1. Ba2NH (R-3m), (0001) biaxial strain, ε = -0.5%: RPBE energy relative to the unstrained cell 0.336 meV/atom, mean in-plane stress, positive in tension -0.428 GPa